DFT results

1. amorphous InGaZnO4, Zn atom (neighbours O at 2.07, 2.08, 2.10 and 2.15 Å; H at 1.65 Å; nearest metal Zn at 2.74 Å; 1.65 Å from the defect) at an O vacancy holding one H (charge 0; as H on metal; the missing O was bonded to 1 In and 3 Zn; nearest metals In at 1.6 Å, Zn at 2.2 Å, Zn at 2.3 Å, Zn at 3.0 Å and In at 3.2 Å): r2SCAN (remark: not checked against measurements; a learned potential made the glass; it may ionize in a larger cell; the isotropic part lacks core polarization; this form is never the stable one in HSE06) isotropic ⁶⁷Zn hyperfine coupling 218 MHz, principal ⁶⁷Zn hyperfine value (smallest in size) 210 MHz, principal ⁶⁷Zn hyperfine value (middle in size) 213 MHz, principal ⁶⁷Zn hyperfine value (largest in size) 230 MHz
2. bare W(110) surface, NH3 adsorbed on a full inhibitor layer of aniline (bound by aniline → C6H6N* + ½ H2; 2.0 per nm²), 1.48 nm² cell, gas at 10 Pa: transition-state theory on r2SCAN+rVV10 (remark: this method missed its lab check on layers' densities and losses; the reference surface relaxed to a lower form) log10 of the equilibrium fractional coverage by the intact molecule, ignoring reactions (250 °C) -5.4
3. amorphous SiO2 film surface with an areal OH density of 4.1/nm², reaction O-H* + Ru(dmpd)2 → O-Ru(dmpd)* + Hdmpd (Ru(dmpd)2 = bis(2,4-dimethylpentadienyl)ruthenium) at a full inhibitor layer of (dimethylamino)trimethylsilane (bound by SiMe3(NMe2) + H* → SiC3H9* + C2H7N; 2.8 per nm²), less one molecule per cell,, 1.45 nm² cell, gas at 10 Pa: transition-state theory on optB88-vdW//r2SCAN+rVV10 (remark: not checked against measurements; one patch of a glass that a learned potential made; the slab has a lower form; with estimated vibrations) log10 of the net rate per site in s⁻¹, ignoring competing reactions (150 °C) -5.0, log10 of the net rate per site in s⁻¹, ignoring competing reactions (250 °C) -4.3, log10 of the net rate per site in s⁻¹, ignoring competing reactions (350 °C) -3.8
4. short-circuited HfN(111)/Hf0.5Zr0.5O2(001)/HfN(111) capacitor with a polar Pca2_1 film and Hf-terminated electrodes, 8 cation planes thick, ordered alloy, rock-salt HfN strained to fit the film, abrupt single-domain model, polarization counted from cubic fluorite, at the interface that the polarization points away from: r2SCAN+rVV10 (remark: not checked against measurements; the electrode is strained by up to 5.3%; the film became distorted at an interface) areal density of contacts from the film's Zr to the electrode's Hf 11.4 per nm², shortest length of contacts from the film's Zr to the electrode's Hf 3.09 Å, mean length of contacts from the film's Zr to the electrode's Hf 3.46 Å
5. B-Ta2O5, Zn_i defect: DD-RSH-CAM distance from the Zn atom to its nearest neighbour, O (charge +2) 1.93 Å, distance from the Zn atom to its nearest neighbour, O (charge +1) 1.92 Å
6. *CCHC → *CCC + *H on Al3Ti(110) (Al-terminated): optB88-vdW//rev-vdW-DF2 (remark: the same calculation in rev-vdW-DF2 missed its lab check) activation barrier from the adsorbed reactant 1.46 eV
7. C-doped stepped Ru(10-15) (one dopant atom on the Ru site 2.3 Å below the surface), C relaxes off the site: rev-vdW-DF2 (remark: this method missed its lab check on pure metals) substitution energy (C taken from gaseous CH4 minus 2 H2, Ru returned to solid Ru) 2.98 eV, segregation energy (from the like site 3.9 Å deep, negative if this site is favored) -1.30 eV
8. unsupported (100) nanosheet of 9 cation layers taken from cubic rock-salt MgO (Fm-3m), bare: r2SCAN+rVV10 (remark: not checked against measurements) effective coordination number in cation layer 1 (counted from the surface, mean of both faces) 5.0, effective coordination number in cation layer 2 (counted from the surface, mean of both faces) 6.0, effective coordination number in cation layer 3 (counted from the surface, mean of both faces) 6.0, effective coordination number in cation layer 4 (counted from the surface, mean of both faces) 6.0, effective coordination number in cation layer 5 (counted from the surface, mean of both faces) 6.0
9. amorphous Al2O3 with 7.2 OH per nm², Cl atom (bonded to Si; accepting an H bond from O; one of 2 alike) of intact adsorbed Si(nPr)Cl3, coverage 0.90 per nm²: PBEsol ΔSCF on r2SCAN+rVV10 geometries (remark: not checked against measurements; one small patch, and a learned potential made the glass; the surface is metastable, as it has a lower form; at best metastable, as a reacted form is lower; a bond of the surface opens) core-level Cl 2p3/2 binding-energy shift (relative to Cl bonded to Si in gaseous Si(nPr)Cl3) -2.58 eV
10. 2×1-reconstructed Si0.5Ge0.5(100) surface, one F per dimer atom, etch step F(g) → F (on its neighbour Si), with the surface's Si-Si parted (the first reaction of F• near the Ge-Si dimer bond of (*Ge)2(*SiF)GeF), 1.22 nm² cell: RPBE//r2SCAN+rVV10 (remark: r2SCAN+rVV10 missed its lab check on barriers; a barrierless path may exist; a lower path may exist; a structure isn't fully relaxed; another bond may react more easily; its electronic state is in doubt; one random arrangement of the alloy; semilocal DFT tends to lower or remove radicals' barriers; the etchant has already bound at the start; the saddle covers only part of the step; the saddle may be that of another motion) reverse barrier 0.81 eV
11. MoSi2 (I4/mmm), Ge on Si's site at the stacking fault on (110), with a shift of 1/4[1-11]: r2SCAN (remark: not checked against measurements) segregation energy (on the site nearest the fault plane, negative if bound) 0.058 eV, segregation energy (on the lowest site near the fault, negative if bound) -0.002 eV
12. isolated Rh adatom at an Mn-alloyed A-type step edge on Rh(111) (Mn in alternate edge sites): RPBE (remark: the adatom is metastable, as it's lower once it enters or rearranges the surface; the added element's arrangement is assumed) energy at the step's foot relative to the terrace -1.030 eV
13. gaseous NF, name: nitrogen monofluoride: ωB97M-V//ωB97X-D3(BJ) (remark: not checked against measurements) vertical ionization energy 12.67 eV, adiabatic ionization energy 12.19 eV, adiabatic electron affinity 0.25 eV, anion vertical detachment energy 0.65 eV
14. HfO2/SiO2/Si(110), O atom (bonded to 2 Si at 1.61 Å with an angle of 132°; 2.6 Å into the amorphous SiO2 from the Si/SiO2 interface at the channel's lower face) in a stack: r2SCAN ΔSCF on HSE06 geometries (remark: atoms' shifts narrowly missed their lab check; one small model of the interface) core-level O 1s binding-energy shift (relative to the mean line inside the amorphous SiO2 on the channel's upper face) -0.17 eV
15. HfO2/Si(001) interface with a nearby oxygen vacancy, 3.2 Å into the amorphous HfO2 from interface 2, the lower (001) face of Si against HfO2, at a site bonded to 3 Hf: HISS (remark: one site in one model; the same calculation in HSE06 missed its lab check) transition level above valence band of Si (+1/0) 1.26 eV
16. 2H-MoSe2 (P63/mmc), Ru on Mo's site, with the pure elements as reservoirs: rev-vdW-DF2 with HSE06 band edges (remark: not checked against measurements) formation energy with Fermi level in mid gap 2.28 eV, most stable charge with Fermi level in mid gap 0.00 e
17. TiO2 (anatase, 8 f.u. cell, 1 Zr in place of Ti), (101) film at +2% biaxial strain, space group P1, the ideal anatase cell's axes, single domain at 0 K and fixed strain: r2SCAN+rVV10 with PBEsol's Born charges and ε∞ (remark: this method missed its lab check; the cell is polar, so this may be a frozen ferroelectric's response) lowest principal static permittivity 28.1, middle principal static permittivity 61.9, highest principal static permittivity 93.2
18. Hf on Mo's site in free-standing monolayer 2H-MoTe2: r2SCAN+rVV10 with spin–orbit coupling (remark: such values missed their lab check) transition level above valence band (-1/-2) 1.02 eV, transition level below conduction band (-1/-2) 0.02 eV, transition level relative to the vacuum level (-1/-2) -3.93 eV
19. interstitial Bi in amorphous W2N, relaxed from the largest voids, mean over sites: r2SCAN (remark: a learned potential made the glass) Bader charge of Bi (at the easiest hop's saddle) 0.00 e, Bader volume of Bi (at the easiest hop's saddle) 22.8 Å³, magnetic moment of Bi (at the easiest hop's saddle) 0.0 μB, distance from Bi to its nearest atom (at the easiest hop's saddle) 2.63 Å
20. reaction CHCHCHCHCCHC* + O* → CCHCHCHCCHC* + OH* on the Ir(111) surface: rev-vdW-DF2 (remark: not checked against measurements) reaction energy (each species adsorbed separately) 0.13 eV
21. gas-phase reaction [ZnMeF]2 → 2 ZnMeF: a collision-limit estimate on ωB97M(2)//PBE0-D3(BJ) (remark: not checked against measurements) log10 of an upper bound on the high-pressure rate constant in s⁻¹ (200 °C) 3.8, log10 of an upper bound on the high-pressure rate constant in s⁻¹ (300 °C) 6.0, log10 of an upper bound on the high-pressure rate constant in s⁻¹ (400 °C) 7.5
22. loss of H⁻ from gaseous SiH3SiH⁻ to give Si(SiH3): ωB97M-V//ωB97X-D3(BJ) (remark: not checked against measurements) dissociation energy at 0 K 4.00 eV
23. C_S in free-standing monolayer 1T-ZrS2: dielectric-dependent range-separated hybrid r2SCAN (remark: the same atoms are lower as another defect; one charge is never the lowest in HSE06 (negative U); such values missed their lab check) transition level above valence band (0/-1) 1.78 eV, transition level below conduction band (0/-1) 1.07 eV, transition level relative to the vacuum level (0/-1) -5.72 eV
24. Au lattice-matched in-plane to an Ru(0001) substrate: RPBE (remark: the same calculation in r2SCAN+rVV10 missed its lab check on wetting; a layer relaxed to another structure in this method) energy per atom to add monolayer 3 from the unstrained bulk metal 0.13 eV